F_O in amorphous In-Ga-Zn-O (In:Ga:Zn = 5:1:6), O site with Ga–O = 1.90 Å, Zn–O = 1.97, 2.12 Å and In–O = 2.11 Å before defect formation
functional: HSE06
remark: a learned potential made the glass; not checked against measurements; one site in one model; includes a lasting rearrangement of the glass
transition level below conduction band (+1/-1): -1.22 eV

HI(ads) → H(ads) + I(ads) on Ru(0001) with 5.9 I atoms per nm² preadsorbed, 1.02 nm² surface supercell
functional: rev-vdW-DF2
remark: the saddle is mainly another motion than the bond's breaking
I-H distance in the transition state (breaking bond): 1.73 Å
magnitude of the transition state's imaginary frequency (rigid slab): 582 cm-1
net Bader charge on the adsorbate in the transition state: 0.01 e
zero-point correction to the forward barrier: -0.05 eV

adsorbate-free m-HfO₂(001), etch step *HfF3 + HF(g) → *HfF3-F + H (on 1 OH) (HF splitting its H-F bond; once the site has reacted with 3 HF), surface unit cell of 1.06 nm²
functional: rev-vdW-DF2//r²SCAN+rVV10
remark: not checked against measurements; the surface is metastable, as it has a lower form
adsorption energy before reaction (negative if bound): -0.61 eV
reaction energy (from the separated reactants to the product): -1.19 eV

Si(111), with one H on each top Si atom, etch step H2O2(g) → H2O (near the surface, with no covalent bond to it) + O (on its neighbour Si and the site's own Si), with the surface's Si-Si (the named bond) parted (the first reaction of H2O2 near the Si-Si back bond of (*Si)3SiH), 1.15 nm² cell
functional: HSE06-D3(BJ)//r²SCAN+rVV10
remark: r2SCAN+rVV10 missed its lab check on barriers; a structure isn't fully relaxed; another bond may react more easily
activation barrier (from the adsorbed state): 1.37 eV
transition-state energy (relative to the separated reactants): 1.20 eV
reverse barrier: 5.62 eV
overall barrier (largest rise from any state to a later one): 1.37 eV

the gas-phase reaction SeH(NCO) → Se + HNCO
functional: r²SCAN-D4//PBE0-D3(BJ)
remark: not checked against measurements
reaction enthalpy at 298 K: 101.1 kJ/mol

fragmentation pathway [CHF₃]⁺ → CHF₂ + [F]⁺ (gas phase)
functional: ωB97M-V//ωB97X-D3(BJ)
remark: not checked against measurements
dissociation energy at 0 K: 9.42 eV

α-quartz silicon(IV) oxide, Ir replacing Si, charge -3, spin 1, about C1 symmetry, nucleus: O with 1 Si at 1.56 Å and 1 Ir at 2.00 Å, 2.0 Å from the atom with the most spin
functional: r²SCAN on HSE06 geometries
remark: the ground state is unsure
quadrupole coupling eQVzz/h of ¹⁷O: -5.04 MHz
net spin on the atom (in its Voronoi cell): 0.077 electrons

underdense amorphous InGaZnO₄ of density 5.53 g/cm³, Ga atom (bonded to 4 O; 3.41 Å from the defect) at an O vacancy holding one H (charge -1; as H on metal; the missing O was bonded to 2 In, 1 Ga and 1 Zn; nearest metals Zn at 1.9 Å, Ga at 2.0 Å, In at 2.6 Å, In at 2.8 Å and Ga at 3.2 Å)
functional: LAK on r²SCAN geometries
remark: such values missed their lab check; a learned potential made the glass; metals trap two of the electrons, and in HSE06 such forms are almost never as stable as charge +1
quadrupole coupling C_Q of ⁷¹Ga: -7.3 MHz

Pd3In (Pm-3m), r2SCAN structure
functional: r²SCAN with spin–orbit coupling + Boltzmann transport with a constant relaxation time
remark: the same calculation in r2SCAN missed its lab check on Hall coefficients for a constant mean free path; the mean Hall coefficient's sign depends on the scattering that is assumed
ordinary weak-field Hall coefficient at 295 K (negative if electron-like): -0.784 ×10⁻¹⁰ m³/C

unsupported (100) nanosheet comprising 8 cationic layers of t-Hf₀.₅Zr₀.₅O₂ (P42/nmc), indices defined for lattice constants 3.6, 3.6, 5.2 Å, hafnium and zirconium occupying alternate planes, double-sided adsorption with 2 H₂O per side in a 37 Å² cell
functional: r²SCAN+rVV10
remark: not checked against measurements; sensitive to the arrangement of H
magnitude of the difference between its faces' vacuum levels: 0.00 eV

gaseous Co(O)H2⁻, triplet, anion of: dihydridooxocobalt
functional: PBE0-D3(BJ)//ωB97X-D3(BJ)
remark: a ground state's spin is unsure
electronic energy of the quintet relative to the triplet: -0.03 eV

InP (F-43m) with Mg replacing 3.7% of the In atoms (7.3×10²⁰ cm⁻³), periodically repeated neutral impurity, at the pure host's r2SCAN+rVV10 lattice constants, SOC not included
functional: LAK on r²SCAN geometries
remark: not checked against measurements
shift of the valence band edge on doping (aligned at the host's cores): 0.041 eV
spectral weight kept by the valence band edge: 98 %
share of the valence band edge on Mg: 0.3 %
shift of the conduction band edge on doping (aligned at the host's cores): 0.080 eV
spectral weight kept by the conduction band edge: 97 %
share of the conduction band edge on Mg: 0.1 %

single rhodium adatom on rhodium (111) with lead on a quarter of the top-layer lattice sites
functional: transition-state theory on RPBE with PBEsol's prefactor
remark: not checked against measurements; the added element's arrangement is assumed; the prefactor is assumed, and may be tenfold off
rate per path of exchange with a surface atom (25 °C): 0.00013 s⁻¹
rate per path of exchange with a surface atom (100 °C): 0.20 s⁻¹
rate per path of exchange with a surface atom (250 °C): 840 s⁻¹
rate per path of exchange with a surface atom (400 °C): 86000 s⁻¹

Zr(OH)₃-OZr(OH)₃ + HF₂⁻ + NH₄⁺ reaction (aqueous, Zr-O cleavage, ZrO₂ cluster model), via initial addition of the incoming ligand to the metal, 1 M etchant as a preformed complex, 3 added explicit waters
functional: r²SCAN-D4/SMD//B3LYP-D4
remark: this method missed its lab check; includes the metal's uptake of water; the metal may hold too few waters; forms with a further bridge, which can be much lower, were left out
Gibbs energy of the reactant complex relative to the separated reactants (25 °C): -53.9 kJ/mol
Gibbs energy of the first transition state relative to the separated reactants (Zr-F forms, 25 °C): -40.6 kJ/mol
Gibbs energy of the first intermediate relative to the separated reactants (with the bond whole and a new group other than water on the metal, 25 °C): -101.2 kJ/mol
Gibbs energy of the second transition state relative to the separated reactants (2 H transfers, 25 °C): -62.4 kJ/mol
Gibbs energy of the second intermediate relative to the separated reactants (with the bond whole and a new group other than water on the metal, 25 °C): -87.5 kJ/mol
Gibbs energy of the third intermediate relative to the separated reactants (with the bond whole and a new group other than water on the metal, 25 °C): -146.7 kJ/mol

pristine Mo(110), reaction MoCl5 → MoCl4* + Cl* at a full inhibitor layer of methanethiol (bound by MeSH → CH3S* + ½ H2; 7.8 per nm²), less one molecule per cell,, 1.54 nm² surface unit cell, gas-phase pressure of 10 Pa
functional: transition-state theory on optB88-vdW//r²SCAN+rVV10
remark: not checked against measurements; each molecule is taken to wait as the bound ion; from a constrained structure, not a true saddle; the inhibitors move aside, over an unknown barrier; with estimated vibrations
log10 of the reverse rate constant in s⁻¹ (400 °C): 11.1

hydroxylated α-Al₂O₃(0001) with a bridging OH density of 15.3 nm⁻², band of the Si-O stretch of O bonded to two Al and Si (mixed with the skeletal bend at Si bonded to two C, N and O; one mode per cell) at the reacting site after the step O-H* + SiMe2(NMe2)2 → O-SiMe2(NMe2)* + HNMe2, 1.4 nm² supercell
functional: PBEsol
remark: not checked against measurements; the product may have lower forms
infrared intensity (per cell, field normal to the surface): 160 km/mol

gaseous Sb(SiMe3), name: (trimethylsilyl)antimony
functional: r²SCAN-D4//ωB97X-D3(BJ)
remark: the singlet is spin-contaminated, so the true gap is probably about twice this
electronic energy of the singlet relative to the triplet: 0.27 eV

Hf–O bond cleavage in Hf(OH)₃-OHf(OH)₃ (a cluster model of HfO₂) by H₃PO₄ in aqueous solution, pathway with the entering group first bound to the metal, at 1 M etchant with 3 more explicit waters
functional: ωB97M-V/C-PCM//B3LYP-D4
remark: this method missed its lab check; a lower path may exist; the metal has fewer neighbors than in many solids, so may react far more easily than its film; the metal may hold too few waters; ωB97M-V's barriers on metals are below measured ones; forms with a further bridge, which can be much lower, were left out
Gibbs energy barrier at 25 °C (largest rise from the reactants or any minimum reached first, even off the path): 71.0 kJ/mol
log10 of the Eyring rate per bond in s⁻¹ (25 °C, 1 mol/L of etchant): 0.4

CoCp(CO)2 adsorbed on bare CoSi2(111), ending in a Si-Co-Si trilayer, coverage 0.91 × 10¹⁴ cm⁻², molecular state
functional: r²SCAN+rVV10
remark: partly dissociated, with a bond stretched by over 18%
shortest bond from adsorbate Co to surface Si: 2.33 Å
shortest bond from adsorbate C to surface Co: 1.80 Å
largest change in Co-C bond length on adsorption: 0.358 Å
largest change in C-O bond length on adsorption: 0.028 Å
largest change in C-C bond length on adsorption: -0.012 Å

FeSi-type ruthenium monosilicide (P2₁3, #198), Ta interstitial, μi = μi(pure element) for every species
functional: r²SCAN with HSE06 band edges
remark: an unsure finite-size correction; not converged with the cell's size; a lower state may be missing; the guest may have taken a host atom's site; not checked against measurements
formation energy with Fermi level in mid gap: 5.54 eV
most stable charge with Fermi level in mid gap: 3 e

3C-carborundum, Na replacing Si, neutral charge state, spin magnetic moment 3 μB
functional: PBEsol (partly with r²SCAN force constants) + T-matrix and Boltzmann transport
remark: the same calculation in r2SCAN missed its lab check; leaves out scattering by the defect's spin or reorientation; may not be converged in the phonon mesh; the change in the bonds probably reaches beyond the atoms calculated; rough, as it's largely extrapolated to long waves; from a small supercell, whose images affect the defect strongly
lattice thermal conductivity at 300 K (1e21 defects/cm³): 77.0 W/(m K)

layer of adsorbed NH on silicon-terminated TiSi₂ (111) with the C54 structure (Strukturbericht), 1.36 nm² surface supercell
functional: r²SCAN+rVV10//rev-vdW-DF2
remark: not checked against measurements; the surface itself rearranges
mean formation energy per adsorbate (2.2 per nm², against NH3(g) and H2(g)): -0.51 eV
mean formation energy per adsorbate (4.4 per nm², against NH3(g) and H2(g)): -0.47 eV
mean formation energy per adsorbate (11.0 per nm², against NH3(g) and H2(g)): -0.50 eV
mean formation energy per adsorbate (13.2 per nm², against NH3(g) and H2(g)): -0.53 eV
mean formation energy per adsorbate (15.4 per nm², against NH3(g) and H2(g)): -0.52 eV
mean formation energy per adsorbate (16.1 per nm², against NH3(g) and H2(g)): -0.51 eV

amorphous SiCN:H with a hydrogen content of 39 at.% (simulation cell Si₃₆N₂₂C₂₈H₅₄), reaction Si-C + NH3 → Si-NH2 + H-C of one molecule with one Si-C bond, single typical site: bond length 1.85 Å, Si under attack with 1 N and 3 C neighbors, departing C with 1 H and 3 Si neighbors and angles to the bond of 104°, 111° and 116°
functional: r²SCAN+rVV10
remark: barely checked against measurements; the glass is a bond-switching model; probably about 0.2 eV too low, to judge by coupled cluster on molecules
transition-state energy (relative to the free gas and the empty glass): 3.21 eV
activation barrier (from the molecule's lowest state beside the bond): 3.59 eV

non-crystalline In–Ga–Zn oxide with [In]:[Ga]:[Zn] = 2:1:1, O atom (neighbours Ga at 1.86 Å (which has 4 O), Ga at 1.97 Å (5 O), In at 2.11 Å (6 O); 2.4 Å from the defect) at an O vacancy (charge 0; the missing O was bonded to 2 Ga and 1 Zn; nearest metals Zn at 1.5 Å, Ga at 1.6 Å, Ga at 2.3 Å, Ga at 2.5 Å and Ga at 3.4 Å)
functional: r²SCAN with a full core hole
remark: such values missed their lab check; a learned potential made the glass
shift of the onset of the O K-edge absorption (relative to the same atom without the defect): -0.51 eV
shift of the centroid of the O K-edge absorption (relative to the same atom without the defect): -0.25 eV